DFT results

When silicon dangling bond with two Si neighbors and one O neighbor, near the interface between Si(001) and SiO₂ (1.2 Å into the Si from interface 1, total charge 0, reaction: Si-H → H in one of that atom's back bonds) is calculated with RPBE + transition-state theory with a kT/h prefactor (remark: one path at one site in one model; the same calculation in HSE06 missed its lab check), the log10 of the zero-point-corrected forward rate per second (at 125 °C) is -10.3 and the log10 of the zero-point-corrected forward rate per second (at 400 °C) is -0.6. We ran HSE06 + transition-state theory with a kT/h prefactor on vacant O site near the boundary between non-crystalline SiO₂ and non-crystalline InGaZnO₄ (model 2) (0.5 Å into the amorphous InGaZnO4 from interface 1, total charge +2, reaction: H in the O vacancy + H on a nearby anion → the vacancy + H2) (remark: one path at one site in one model; an end point may not be fully relaxed; the reactants have a lower arrangement; not checked against measurements) and found that its log10 of the zero-point-corrected forward rate per second (at 125 °C) is 1.0 and its log10 of the zero-point-corrected forward rate per second (at 400 °C) is 6.1.